First-principles data

Al knocked out of GaSb at +2% strain was studied in VASP (LDA), where its barrier against return equals 0.273 eV and its pair's relaxation volume equals -4.79 Å³.
Within PBEsol with the dimer method, the Tl knock-out event in GaSb at −1% lattice strain is found to have a barrier against return of 0.713 eV.